Hf$_2$Al$_3$NbC$_6$ (space group C2, #5) by DFT (r2SCAN) (remark: doubtful: it includes the strain energy of another functional's geometry) → formation energy -0.22 eV per atom
Ca$_2$TiMn$_2$O$_8$ (space group C2/m, #12) by DFT-PBEsol → density 4.029 g/cm³, mean distance to the nearest neighbour 1.948 Å, lattice constant a 10.99 Å, lattice constant b 5.815 Å, lattice constant c 5.008 Å, β of the conventional cell 109.6 °
(010) PtNiGeSi surface (space group P2$_1$/m, #11), film 3.6 angstroms in thickness by DFT-PBE → surface energy 0.99 J/m²
Mg$_3$CdZn$_2$O$_6$ (space group P3m1, #156), point defect $\mathrm{In_{Zn}}$ (site 2 of 2), 1-in-6 replacement by DFT-PBE (remark: doubtful) → substitution energy 0.77 eV
(100) Ta$_2$WMo$_2$ surface (space group C2/m, #12), film 13.1 angstroms in thickness by DFT-PBE → surface energy 2.95 J/m²
BaSrHfTiO$_6$ (space group Pmm2, #25) by DFT-PBE → computed band gap 2.55 eV
InGa2Al3Sb6 (space group Cm) by DFT-PBEsol → lattice constant a 7.594 Å, lattice constant b 13.18 Å, lattice constant c 7.599 Å, density 4.936 g/cm³, mean distance to the nearest neighbour 2.668 Å, mean distance from In to its 4 nearest neighbours 2.794 Å
(11$\bar{2}$0) FePd surface (space group R$\bar{3}$m, #166), film 5.4 angstroms in thickness by DFT-PBEsol (remark: doubtful: differences from other cells or methods may come from unequal k-meshes, smearings or other settings) → largest spin moment on one atom 3.014 μB
Mo$_6$SnS$_8$ (space group R$\bar{3}$, #148), point defect $\mathrm{Br_{S}}$ (3-fold site), 1-in-16 replacement by DFT (LDA) (remark: doubtful: it includes the strain energy of another functional's geometry) → substitution energy 0.27 eV
In$_2$TeSe (space group R3m, #160) by r²SCAN+D4 → volume 32.9 Å³ per atom
HgZn4Se2STe2 (space group R3m) by DFT-PBEsol (remark: doubtful: the k-mesh, or the interpolation on it, may be too coarse) → volume 25.3 Å³ per atom
(11$\bar{2}$0) GaAlPSb surface (space group R3m, #160), film 6.2 angstroms in thickness by DFT (LDA) → surface energy 0.75 J/m²